{"compound": "MnFeAl", "space_group": "P63/mmc", "method": "r2SCAN+rVV10", "CIELAB a* − b*": -3.5}
{"compound": "Ac3SnSe2", "space_group": "P-3m1", "method": "r2SCAN+rVV10", "CIELAB a* − b*": -1.2}
{"compound": "Ti2V2C3", "space_group": "C2/m", "method": "DFT-r2SCAN", "CIELAB a* − b*": -1.3}
{"compound": "HgGeSe", "space_group": "Cmme", "method": "r2SCAN+rVV10", "CIELAB a* − b*": 1.5}
{"compound": "SrLaCuSi3", "space_group": "Cmmm", "method": "DFT-r2SCAN", "CIELAB a* − b*": -1.2}
{"compound": "Ru3IrO8", "space_group": "Immm", "method": "DFT-r2SCAN", "CIELAB a* − b*": 6.8}
{"compound": "AlB2-type YSi2", "method": "DFT-r2SCAN", "CIELAB a* − b*": -3.7}
{"compound": "Mg5Pd2In4", "space_group": "Pbam", "method": "DFT-r2SCAN", "CIELAB a* − b*": -4.0}
{"compound": "Sc2TiIr5B2", "space_group": "P4/mbm", "method": "DFT-r2SCAN", "CIELAB a* − b*": 0.2}
{"compound": "SrNi2Sn2", "space_group": "P4/nmm", "method": "r2SCAN+rVV10", "CIELAB a* − b*": -2.9}
{"compound": "HfZr2C2", "space_group": "Fddd", "method": "DFT-r2SCAN", "CIELAB a* − b*": -2.1}